Calculations on a (10-10)-oriented surface of BaRh2Sn (P6_3/mmc) (11.8 Å thick) with r²SCAN yield a γ_surf of 1.29 J m⁻².

With PBEsol, we obtain for a (100)-oriented surface of Cr5Mn (C2/m) (12.6 Å thick) (remark: doubtful) a γ_surf of 3.68 J m⁻².

Calculations on Mg4Zr4ZnCd (Cmmm) with TPSS yield a near-Fermi-level density of states (DOS, window half-width ≈ 0.4 eV) of 0.818 states/eV per atom.

Calculations on a (100)-oriented surface of KPdH (Cmcm) (13.6 Å thick) with HISS+SOC yield a computed minimum direct band gap of 1.741 eV.

Calculations on a (100)-oriented surface of Ti2W2CN (I-4m2) (6.3 Å thick) with vdW-DF (remark: doubtful: it includes the strain energy of another functional's geometry) yield a γ_surf of 2.05 J m⁻².

With HSE12s, we obtain for Zr4NiZn3 (P4/mmm) a near-Fermi-level density of states (DOS, window half-width ≈ 0.4 eV) of 0.663 states/eV per atom.

With LDA, we obtain for Nb4B7C (P-6m2) (remark: doubtful: it includes the strain energy of another functional's geometry) an E_mix (ref. NbB2 and NbC2, both P63/mmc) of -12.09 meV/atom.

Calculations on iodine on the selenium site (I_Se) in MgIn2Se4 (I-4) (site fraction 1/20) with optB88-vdW (remark: doubtful: it includes the strain energy of another functional's geometry) yield a substitution energy E_sub of 0.70 eV.

With PBEsol, we obtain for Hf5Ga (Cmmm) a cell volume per atom of 20.1 Å³ per atom.

Calculations on MnGaGe (P4/nmm) with PBEsol+SOC yield a near-Fermi-level density of states (DOS, window half-width ≈ 0.4 eV) of 0.586 states/eV per atom and a highest atom-resolved orbital moment mL in absolute value of 0.026 μB.

With mBJ, we obtain for LiBa4Bi3O12 (Im-3m) a conduction-band effective mass of 0.46 m₀.

Calculations on Pb substituting for Al in BeGaAlSe4 (I-4) (1 in 8) with MACE-MPA-0+D3(BJ) (machine-learned potential) yield a substitution energy E_sub of 2.05 eV.